{"formula": "a-InGaZnO4", "case": "In atom (with a share of the trapped electrons; neighbours O at 2.14, 2.22, 2.24, 2.41 and 2.47 Å; nearest metal Zn at 2.61 Å; 2.01 Å from the defect) at an O vacancy holding one H (charge -1; as H on metal; the missing O was bonded to 3 In and 1 Zn; nearest metals Zn at 1.7 Å, In at 2.0 Å, In at 2.3 Å, In at 2.3 Å and Zn at 3.0 Å)", "xc": "LAK ΔSCF on r2SCAN geometries", "remark": "not checked against measurements; a learned potential made the glass; it may ionize in a larger cell; metals trap two of the electrons, and in HSE06 such forms are almost never as stable as charge +1; without the cell's charged background, about 0.2 eV higher per unit of positive charge", "core-level In 3d binding-energy shift (relative to its element's mean in the defect-free film) [eV]": -0.78}